formula & system & functional & remark & desorption energy of the etch product [eV] \\
\hline
ScF3(100) surface at a six-coordinate site & reaction ScI3* → Sc vacancy + ScI3(g) at a top Sc atom (originally bonded to 6 F), 1.62 nm² cell & r2SCAN+rVV10 & not checked against measurements; a state may be metastable; includes a rearrangement of the surface; the vacancy's form may be peculiar to r2SCAN+rVV10 & 4.21 \\
fluorinated m-HfO2(-111) with 18.3 F/nm² & reaction Hf(PEt3)2* + 4 F* → Hf vacancy + HfF4(PEt3)2(g) at a top Hf atom (originally bonded to 6 F; already out on the surface, 6.3 Å from its lattice site), in a rebuilt form of the surface, 1.31 nm² cell & rev-vdW-DF2//r2SCAN+rVV10 & not checked against measurements; crowded by its periodic images; the surface has many rebuilt forms, and lower ones may exist; the surface is metastable, as it has a lower form & 3.50 \\
β-phase ZrF4(100) & reaction Zr(N2H4)* + 4 F* → Zr vacancy + ZrF4(N2H4)(g) at a top Zr atom (originally bonded to 6 F), 1.54 nm² cell & ωB97M-V//r2SCAN+rVV10 & not checked against measurements; a state may be metastable & 4.34 \\
GaF3(01-12) surface at a six-coordinate site & reaction GaBr* + 2 F* → Ga vacancy + GaF2Br(g) at a top Ga atom (originally bonded to 6 F), 2.01 nm² cell & r2SCAN+rVV10 & not checked against measurements & 4.42 \\